Simulation summary

Q: What does DFT-LDA give for Pb3Zn3S2Se4 (P3m1)?
A: The enthalpy of formation is -0.5 eV atom⁻¹.

Q: What does PET-OMat-S (machine-learned potential) give for YHg<sub>2</sub>Ga<sub>2</sub> (I4/mmm)?
A: The enthalpy of formation is -0.2 eV atom⁻¹.

Task: estimate the DFT (r2SCAN) result for LaLuSb<sub>2</sub> (P4/mmm).
Answer: enthalpy of formation -1.3 eV atom⁻¹

Task: estimate the DFT (r2SCAN) result for MgCdZnSnS<sub>4</sub> (I-4).
Answer: enthalpy of formation -0.8 eV atom⁻¹

Task: estimate the r2SCAN+rVV10 result for Ti<sub>5</sub>Ge (P-62m).
Answer: enthalpy of formation -0.3 eV atom⁻¹

Task: estimate the rev-vdW-DF2 result for Ni2Se3S (C2/m) (C2/m order with 29% unlike pairs).
Answer: enthalpy of formation -0.3 eV atom⁻¹

Task: estimate the rVV10 result for C<sub>6</sub>H<sub>8</sub>As<sub>2</sub> (P2<sub>1</sub>/c).
Answer: enthalpy of formation 0.0 eV atom⁻¹

Q: What does HSE06+D3(BJ) give for AgNbS<sub>3</sub> (P2<sub>1</sub>/m) (remark: doubtful: it includes the strain energy of another functional's geometry)?
A: The enthalpy of formation is -0.8 eV atom⁻¹.

Task: estimate the DFT (r2SCAN) result for Lu<sub>3</sub>IrO (R-3c).
Answer: enthalpy of formation -1.7 eV atom⁻¹

Task: estimate the optPBE-vdW result for Mg<sub>6</sub>Ni<sub>8</sub>ZnCd (Cmmm) (remark: doubtful: it includes the strain energy of another functional's geometry).
Answer: enthalpy of formation -0.2 eV atom⁻¹

Q: What does DFT-LDA give for CuCdAlTe3 (Cm) (remark: doubtful: it includes the strain energy of another functional's geometry)?
A: The enthalpy of formation is -0.3 eV atom⁻¹.

Task: estimate the DFT (PBEsol) result for CaPb<sub>4</sub>Te<sub>2</sub>Se<sub>3</sub> (Cm).
Answer: enthalpy of formation -0.7 eV atom⁻¹

Q: What does DFT (PBEsol) give for In<sub>3</sub>Ga<sub>4</sub>BP<sub>8</sub> (P3m1)?
A: The enthalpy of formation is -0.2 eV atom⁻¹.

Q: What does PET-OMAD-S (machine-learned potential) give for Ti<sub>3</sub>Au<sub>3</sub>Zn<sub>3</sub>Al<sub>2</sub>Ga (P-1) (P-1 site ordering, fraction of unlike pairs = 56%)?
A: The enthalpy of formation is -0.4 eV atom⁻¹.

Task: estimate the DFT (r2SCAN) result for PbMg<sub>4</sub>Se<sub>2</sub>Te<sub>3</sub> (I-4m2).
Answer: enthalpy of formation -1.0 eV atom⁻¹

Task: estimate the MACE-MPA-0 (machine-learned potential) result for PbTe2 (I4/mcm).
Answer: enthalpy of formation -0.2 eV atom⁻¹